a-HfO2 surface covered with fluorine at 6.7 atoms/nm², reaction [C4H9S]* + Ru(tmm)(CO)3 → [C4H9S]Ru(tmm)(CO)2* + CO (Ru(tmm)(CO)3 = tricarbonyl(trimethylenemethane)ruthenium) at a full inhibitor layer of butanethiol (bound by BuSH + F* → C4H9S* + HF; 4.2 per nm²), less one molecule per cell,, surface cell area 1.19 nm²
functional: ωB97M-V//r2SCAN+rVV10
remark: not checked against measurements; an unconfirmed saddle; one patch of a glass that a learned potential made; the slab has a lower form
ΔE_TS (vs. separated reactants): 1.04 eV
activation barrier relative to the adsorbed state: 1.89 eV

clean Mo(110) surface, H2 adsorbed on a full inhibitor layer of trimethoxy(propyl)silane (bound by Si(nPr)(OMe)3 → SiC5H13O2* + CH2O* + ½ H2; 2.0 per nm²), surface cell area 1.54 nm²
functional: r2SCAN+rVV10
d_min(H_mol–H_surf): 2.66 angstrom
total Bader charge of the adsorbed molecule: 0.00 e

amorphous SiO2 with 4.1 OH per 100 Å² of surface, reaction [C8H17O3P]H* + HfCl4 → [C8H17O3P]HfCl3* + HCl at a full inhibitor layer of octylphosphonic acid (bound by OctPO3H2 + OH* → PC8H18O3* + H2O; 4.1 per nm²), A = 1.45 nm², P = 10 Pa
functional: transition-state theory on r2SCAN+rVV10
remark: not checked against measurements; a chelated product may be lower; a higher saddle may lie on the way; from a constrained structure, not a true saddle; one patch of a glass that a learned potential made; the separated products may be too high; the slab has a lower form; the top may be a constrained point on the way into the layer; with estimated vibrations
log10 of the site-normalised net rate (s⁻¹) at 150 °C, parallel reactions not considered: -2.3
log10 of the site-normalised net rate (s⁻¹) at 250 °C, parallel reactions not considered: -2.0
log10 of the site-normalised net rate (s⁻¹) at 350 °C, parallel reactions not considered: -1.7

clean Ru(10-10) surface, reaction MoO2Cl2 → MoO2Cl* + Cl* at a full inhibitor layer of (dimethylamino)trimethylsilane (bound by SiMe3(NMe2) → SiC5H14N* + ½ H2; 2.2 per nm²), less one molecule per cell,, A = 0.92 nm², P = 10 Pa
functional: transition-state theory on r2SCAN+rVV10
remark: not checked against measurements; its electronic state is in doubt; r2SCAN+rVV10's magnetism here may be an artefact; the product can fall back, so it assumes a further step that takes 1 s; with estimated vibrations
log10 of the site-normalised net rate (s⁻¹) at 250 °C, parallel reactions not considered: 4.1
log10 of the site-normalised net rate (s⁻¹) at 400 °C, parallel reactions not considered: 3.6
log10 of the site-normalised net rate (s⁻¹) at 550 °C, parallel reactions not considered: 3.0

clean distorted cubic-phase TaN(100), reaction [C5H14NSi]* + Hf(NMe2)4 → NMe2* + [C5H14NSi]Hf(NMe2)3* (Hf(NMe2)4 = tetrakis(dimethylamido)hafnium) at a full inhibitor layer of (dimethylamino)trimethylsilane (bound by SiMe3(NMe2) → SiC5H14N* + ½ H2; 1.9 per nm²), A = 1.54 nm², P = 10 Pa
functional: transition-state theory on rev-vdW-DF2//r2SCAN+rVV10
remark: not checked against measurements; an upper limit; from a constrained structure, not a true saddle; its electronic state is in doubt; the final products' energy is unknown; the ideal slab's distortion is peculiar to this cell; the true top may be higher; with estimated vibrations
log10 of the site-normalised net rate (s⁻¹) at 150 °C, parallel reactions not considered: -32.3
log10 of the site-normalised net rate (s⁻¹) at 250 °C, parallel reactions not considered: -27.8
log10 of the site-normalised net rate (s⁻¹) at 350 °C, parallel reactions not considered: -24.7

Ge(100)-(2×1), with one H on each dimer atom versus amorphous SiO2 with 4.1 OH per nm², initial uptake of PCl3 with no inhibitor, precursor at 10 Pa
functional: transition-state theory on HSE06-D3(BJ)//r2SCAN+rVV10 (no better than guessing on published processes)
remark: r2SCAN+rVV10 missed its lab check on sticking probabilities; first steps on ideal surfaces, not a film's selectivity; one patch of a glass that a learned potential made; the limits are for a further step that takes 1 s or no time; the slab has a lower form; this approach missed its lab check on selectivity; uptake on H-terminated Ge is rough
lower bound on log10 of the uptake rate on hydrogen-terminated germanium relative to SiO2 at 400 °C: -1.3
lower bound on log10 of the uptake rate on hydrogen-terminated germanium relative to SiO2 at 500 °C: -2.7
lower bound on log10 of the uptake rate on hydrogen-terminated germanium relative to SiO2 at 600 °C: -3.8

bare C54-TiSi2(001), tricarbonyl(trimethylenemethane)ruthenium adsorbed on a full inhibitor layer of bis(dimethylamino)dimethylsilane (bound by SiMe2(NMe2)2 → SiC4H12N* + C2H6N*; 1.3 per nm²), 1.57 nm² cell, gas at 10 Pa
functional: transition-state theory on rev-vdW-DF2//r2SCAN+rVV10
remark: not checked against measurements; the adsorbed molecule has taken so much charge that it has all but reacted; the slab has a lower form; with estimated vibrations
log10 of the equilibrium site occupancy (fraction of sites) by the intact molecule at 250 °C, neglecting reactions: -2.0

NH2/OH/NH-terminated amorphous Si2N2O (1.7, 3.4 and 3.4 groups/nm², respectively), reaction O-[C3H9Si]* + Ru(EtCp)2 → O-Ru(EtCp)* + [C3H9Si]EtCp (Ru(EtCp)2 = bis(ethylcyclopentadienyl)ruthenium) at a full inhibitor layer of (dimethylamino)trimethylsilane (bound by SiMe3(NMe2) + H* → SiC3H9* + C2H7N; 2.5 per nm²), A = 1.18 nm², P = 10 Pa
functional: transition-state theory on ωB97M-V//r2SCAN+rVV10
remark: not checked against measurements; from a constrained structure, not a true saddle; its edge-sharing tetrahedra may be unusually reactive; one patch of a glass that a learned potential made; the slab has a lower form; with estimated vibrations
log10 k_fwd (k_fwd in s⁻¹, adsorbed reactant) at 250 °C: -39.0